Calculated properties

When a neutral Be interstitial in NaLiBe2As2 (space group P-3m1) (54-atom cell) is calculated with GGA-PBEsol (remark: doubtful), the total spin moment per cell is 0.500 Bohr magnetons and the highest spin moment of any atom is 0.043 Bohr magnetons. When neutral antisite Na on the Ir sublattice in NaBaIrH6 (space group F-43m) (supercell size: 72 atoms) is calculated with LDA, the total spin moment per cell is 2 Bohr magnetons and the highest spin moment of any atom is 0.194 Bohr magnetons.